With DFT-r2SCAN, we obtain for the (0001) facet of Rh₆Sn₄B in P6₃/mmc, #194 (outermost layer a half layer of Sn, subsurface 3 Rh) a surface energy σ of 1.46 J/m2. With DD-RSH-CAM, we obtain for P vacancy in BaP4Te2 in Pnma (site 4c at 0.38 0.25 0.12) (remark: further charges may be stable) a charge-state transition level (1-/1+) referenced to the VBM of 1.11 eV and a charge-state transition level (1-/1+) under the CBM of 0.61 eV. With DFT-r2SCAN, we obtain for the (1 1 0) facet of SrCeI₄ in C2/c, #15 (outermost layer SrI, subsurface I) a work function Φ of 2.71 eV. Calculations on a B vacancy (V_{B}) in Cu₂GaBS₄ in I-4, #82 with r2SCAN with HSE06 band edges (remark: further charges may be stable) yield an unpaired electron count at charge 0 of 1, an unpaired electron count at charge -1 of 2, an unpaired electron count at charge -2 of 1 and an unpaired electron count at charge -3 of 0.00. Calculations on the (0 0 1) facet of Rb₂AgAsS₄ in P-1, #2 (outermost layer S, subsurface Rb) with r2SCAN+rVV10 yield an outward displacement of the outermost S atoms relative to the slab centre of -0.02 Å. Calculations on dilute-limit Ir incorporation in rock-salt TaC in Fm-3m, #225 with DFT-r2SCAN (remark: it replaces Ta) yield a ΔH_soln (at solute saturation) of 3.75 eV and a volume change of the host lattice of -0.9 Å³ per solute atom. Calculations on the (10-10) facet of Zr₃O in P6₃22, #182 (outermost layer Zr₂O, subsurface Zr₂O and, on the other side, outermost layer 2 Zr, subsurface Zr₂O) with DFT-r2SCAN yield an average surface energy of 1.89 J/m2 and an average of the principal surface stresses (mean of both faces, tension positive) of 1.8 N/m. Calculations on the (1 0 0) facet of Li₂AlO(BO₃) in P2₁/c, #14 (outermost layer O, subsurface Li) with DFT-r2SCAN yield an outward displacement of the outermost O atoms relative to the slab centre of -0.22 Å. With DFT-HSE06, we obtain for the (001) surface of triclinic CuWO4 in P-1 (ending in O over CuO, from the bulk band edges) an electron affinity χ of 4.60 eV. With DFT-HSE06, we obtain for substitutional Mg on the Ga site (Mg_{Ga}) in ZB GaAs (remark: shallow levels aren't counted) a stable charge state for all Fermi levels in the gap of -1 e. Calculations on substitutional Li on the Sr site (Li_{Sr}) in delta′-SrSiO₃ (site 4e at 0.22 0.1 0.13) with r2SCAN with HSE06 band edges (remark: further charges may be stable) yield an unpaired electron count at charge 0 of 1 and an unpaired electron count at charge -1 of 0.00. Calculations on substitutional S on the F site (S_{F}) in Mg₂NF in I4₁/amd, #141 with r2SCAN with HSE06 band edges (remark: further charges may be stable) yield an emission linewidth at 300 K for electron capture by the 0 charge state of 0.58 eV. Calculations on Se on Cd's site in zinc-blende CdSe in F-43m with r2SCAN+rVV10 with HSE06 band edges yield an unpaired electron count at charge +2 of 0.00, an unpaired electron count at charge +1 of 1, an unpaired electron count at charge 0 of 0.00, an unpaired electron count at charge -1 of 1 and an unpaired electron count at charge -2 of 0.00. Calculations on a random alloy of Cd0.639Pb0.361Se in P63mc with DFT-HSE06 (remark: The cell didn't keep the structure that is given, since its atoms moved up to 1.8 Å from their sites, so its values are those of a distorted form) yield a theoretical energy gap including spin-orbit interaction of 1.72 eV. Calculations on substitutional F on the Se site (F_{Se}) in BiIrSe in P2₁3, #198 with r2SCAN with HSE06 band edges (remark: further charges may be stable) yield a charge-state transition level (0/1+) referenced to the VBM of 1.17 eV and a charge-state transition level (0/1+) under the CBM of 0.01 eV. Calculations on Mg on Sm's site in Sm(SeO3)Cl in Pnma (in equilibrium with the phases into which the crystal would decompose) with r2SCAN with HSE06 band edges (remark: further charges may be stable) yield a formation energy with the Fermi level at midgap of 0.71 eV.